DFT results

* Si dangling bond back-bonded to three Si atoms near the HfSiO4/Si(001) interface, 0.5 Å into the Si from interface 2, the lower (001) face of Si against HfSiO4, total charge 0, reaction: Si• + H2O → Si-OH + H: RPBE (remark: one path at one site in one model; the released atom ends up bonded, not free; an end point may not be fully relaxed; more than one step, with one saddle converged; not checked against measurements) TS energy referenced to the separated reactants, neutral dangling bond and gas-phase H2O 1.22 eV